Calculations on Ru_Ti in H-phase AlCTi2 (sublattice concentration 1/16) with r²SCAN yield a unit-cell parameter a of 3.034 Å, a c of 13.69 Å, an average distance from the dopant site to its 3 nearest neighbors of 2.132 Å and a change in cell volume per atom of -1.613 %.
With r²SCAN, we obtain for GaMnNiRu (F-43m) a unit-cell parameter a of 5.888 Å.
With HSE, we obtain for Li7TaO6 (R3) a unit-cell parameter a of 5.512 Å and a c of 14.57 Å.
With r²SCAN, we obtain for Sc_Ti in α2-AlTi3 (sublattice concentration 1/18) a unit-cell parameter a of 5.778 Å, a c of 4.653 Å, an average distance from the dopant site to its 12 nearest neighbors of 2.917 Å and a change in cell volume per atom of 1.514 %.